Computed values

an O vacancy with 2 N in place of 2 O beside it near the interface of amorphous HfO2 on amorphous Al2O3, 0.1 Å into the amorphous Al2O3 from interface 1; HISS (remark: one site in one model; shallow levels aren't counted; the defect moves or rebonds away from this site; includes a wider rearrangement of the stack; a more oxidized form may be more stable); stable charge state at the VBM of amorphous HfO2: 6 e; thermodynamically stable charge state for EF at the a-HfO2 CBM: -2 e
V_O + F near the interface of a-HfO2 on a-SiO2, in the amorphous HfO2, 2.7 Å away from interface 1; r²SCAN (remark: one site in one model; shallow levels aren't counted; includes a wider rearrangement of the stack); stable charge state at the VBM of amorphous HfO2: 1 e; thermodynamically stable charge state for EF at the a-HfO2 CBM: -1 e